Simulation summary

Within r2SCAN+rVV10, the (11-1) surface of BiTeS3 (P21/m) is found to have an ionization energy of 5.42 eV.
Within r2SCAN+rVV10, the hydrogen chloride phase III (100) surface is found to have an ionization energy of 8.32 eV.
Within r2SCAN+rVV10, the monoclinic Ag2F7Zr (001) surface (C2/c) is found to have an ionization energy of 8.33 eV.
Within r2SCAN+rVV10, the (010) surface of In3AsP2 (Cc) is found to have an ionization energy of 5.32 eV.
Within r²SCAN, the (110) surface of ZnInAlO4 (Cmcm) is found to have an ionization energy of 6.40 eV.
the orthorhombic RaS3V (110) surface (Cmc2_1) was studied in r²SCAN, where its ionization energy equals 3.76 eV.
the tetragonal CrO6PdSb (110) surface (P4_2nm) was studied in r2SCAN+U, where its ionization energy equals 7.03 eV.
Within r2SCAN+rVV10, the Ruddlesden–Popper O7Sr3Ti2 (001) surface (I4/mmm) is found to have an ionization energy of 4.10 eV.
the triclinic F4NiSn (001) surface (P-1) was studied in r2SCAN+U, where its ionization energy equals 6.08 eV.
the monoclinic La2LiNbO6 (011) surface (P2_1/c) was studied in r²SCAN, where its ionization energy equals 5.39 eV.
the orthorhombic O3TiTl2 (101) surface (Pnma) was studied in r²SCAN, where its ionization energy equals 4.75 eV.
Within r2SCAN+rVV10, the (110) face of cubic copper(I) tetracyanoborate (CuBC4N4) (P-43m) is found to have an ionization energy of 7.26 eV.
The (010) surface of Na2Er2B2TeO10 (P21/c) was studied in r²SCAN (remark: 4f levels left out), where its ionization energy equals 5.84 eV.
the orthorhombic CuPbS3Y (001) surface (Pnma) was studied in r2SCAN+rVV10, where its ionization energy equals 4.34 eV.
Within r²SCAN, the tetragonal BaH2O (101) surface (P4/nmm) is found to have an ionization energy of 4.42 eV.
The (31-1) surface of Ca2Mn3O8 (C2/m) was studied in r²SCAN, where its ionization energy equals 5.76 eV.